At the r2SCAN level, Sr₂YAgSe₄ (P2/m) shows an effective mass of electrons of 0.46 m_e. At the r2SCAN level, Sr₂Cd₂In₆O₁₂Te (Fmm2) shows an effective mass of electrons of 0.30 m_e. According to PBEsol+U, YZnAsO (R3̄m) (remark: doubtful) has an effective mass of electrons of 0.34 m_e. At the PBEsol level, SrCaAuSb (F4̄3m) shows an effective mass of electrons of 0.13 m_e.